Task: estimate the r2SCAN result for Nb2WReS8 (Amm2) (remark: doubtful: it includes the strain energy of another functional's geometry).
Answer: energy relative to the Pmm2 order with 0% unlike pairs -63.49 meV/atom